Computed values

crystal & space group & system & theory & N(E) within ~0.2 eV of E$_{F}$ [states/eV per atom] & average band velocity magnitude at E$_{F}$ [10⁵ m/s] & unscreened plasma energy averaged over polarisation directions [eV] & basal-plane Drude plasma energy ħω_p [eV] & c-axis Drude plasma frequency [eV] & direction-averaged ρλ [10⁻¹⁶ Ω m²] \\
\hline
MgPb & P6$_{3}$/mmc & on the lattice of PtPb & GGA-PBEsol & 0.427 & 8.686 & 7.435 & 7.343 & 7.616 & 9.594 \\